Calculated properties

We ran rSCAN on MgNi<sub>2</sub>O<sub>4</sub> in I4<sub>1</sub>/a and found that its net magnetic moment is 0.29 μB/atom. When the (010) surface plane of lautite (CuAsS) (t<sub>film</sub> = 3.8 Å) is calculated with PET-MAD-S 1.6 (machine-learned potential), the surface energy is 0.43 J/m2. When CsCuCl<sub>2</sub>Br in Cmcm is calculated with PBE, the net magnetic moment is 0.00 μB/atom. We ran LDA+U on half-Heusler DyNiSb and found that its density of states within about 0.2 eV of the Fermi level is 2.451 states/eV per atom, its mean Fermi velocity is 0.310 10⁵ m/s, its spin polarisation near the Fermi level is -97.43 % and its largest spin moment on one atom is 4.904 μB.